Computed values

| crystal | space group | functional | remark | heat of formation [eV atom⁻¹] |
|---|---|---|---|---|
| V₂S₅ (vanadium pentasulfide) | C2/c | GGA-PBEsol | - | -0.64 |
| Co₂ZnTi₃ | P4/mmm | GGA-PBEsol | - | -0.34 |
| AgAuYSc | F-43m | GGA-PBEsol | - | -0.57 |
| RbK4CuSb2 | R-3m | vdW-DF3-opt1 | - | -0.42 |
| HgMg₃SSe₃ | Amm2 | LDA+SOC | doubtful: it includes the strain energy of another functional's geometry | -1.01 |
| ZrNbCGe | P-6m2 | HSE | - | -0.79 |
| In₂ScN₃ | P3m1 | r²SCAN | - | -0.70 |
| La2CoSi | R3m | r²SCAN | - | -0.44 |
| Cd2Zn2STe2Se | Pm | BEEF-vdW | - | -0.54 |
| SnGe₄Se₆ | C2/m | r²SCAN | - | -0.21 |
| La₂MgO₄ | Imma | r²SCAN | - | -3.29 |
| Ca₃NF₃ | P2₁/m | r²SCAN | - | -3.09 |
| HgMg₂STe₂ | Imm2 | MACE-MPA-0 (machine-learned potential) | - | -0.71 |
| SnScRbBr₆ | P312 | MACE-MPA-0 (machine-learned potential) | - | -1.62 |
| ReHfSi | P-62m | PET-OMAD-S (machine-learned potential) | - | -0.81 |
| Rh₂RuCuSc₈ | I4/mmm | HSE | - | -0.58 |